DFT results

crystal & symmetry & system & theory & remark & highest Γ-point phonon frequency [1/cm] \\
\hline
Cd$_{2}$ZnSeTe$_{2}$ & I$\bar{4}$m2, no. 119 & under +1.2% shear between [001] and [100] & PET-OMat-S+D3(BJ) (machine-learned potential) & without LO-TO splitting & 188 \\
Cu$_{2}$IrAg & Pmmm, no. 47 & - & GGA-PBEsol & without LO-TO splitting & 228 \\
CaLaRu$_{2}$Sn$_{2}$ & P4mm, no. 99 & +4.5% (001) biaxial strain, out-of-plane dimension fixed & r²SCAN & without LO-TO splitting & 181 \\
Ag$_{2}$HgGeTe$_{4}$ & I$\bar{4}$, no. 82 & (001) biaxial strain, ε = +1.5% & SG4 & without LO-TO splitting & 206 \\
PbSnSTe & C2/m & - & r²SCAN & without LO-TO splitting & 167 \\
Ag$_{2}$ZnSiS$_{4}$ & I$\bar{4}$, no. 82 & +1.6% uniaxial deformation along [110], cell otherwise fixed & HSE & without LO-TO splitting & 498 \\
LaNi$_{2}$Ga & R$\bar{3}$m, no. 166 & - & GGA-PBEsol & without LO-TO splitting & 250 \\
Ti$_{3}$C$_{2}$N & P$\bar{3}$m1, no. 164 & uniaxially strained by +2.4% along [1$\bar{1}$00] & SevenNet-l3i5 (machine-learned potential) & without LO-TO splitting & 658 \\
AgNCO & Cmcm & +1.6% biaxial strain in the (010) plane & MACE-MPA-0+D3(BJ) (machine-learned potential) & without LO-TO splitting & 2031 \\
Al$_{4}$N$_{3}$P & P3m1, no. 156 & pressure: 3 GPa & PET-OMAD-S (machine-learned potential) & without LO-TO splitting & 768 \\
Sn$_{3}$SiGe$_{4}$ & Cm, no. 8 & uniaxially strained by +3% along [001] & GFN1-xTB (tight binding) & without LO-TO splitting & 303 \\
La$_{2}$Ge$_{2}$Se & R$\bar{3}$m, no. 166 & - & GGA-PBEsol & without LO-TO splitting & 200 \\